Computed values

evGW@r2SCAN run on RbReO4 (space group I41/a), +1% biaxial strain in the (100) plane finished: theoretical Eg (direct) = 8.407 eV